Simulation summary

C7H11NO5 in P-1, triclinic, +1% [010] uniaxial strain by r²SCAN+D3(BJ) (remark: doubtful) -> direction-averaged hole mass mh (harmonic mean) 6.769 m0
hexagonal lanthanum sesquioxide by WC (remark: doubtful) -> direction-averaged hole mass mh (harmonic mean) 1.533 m0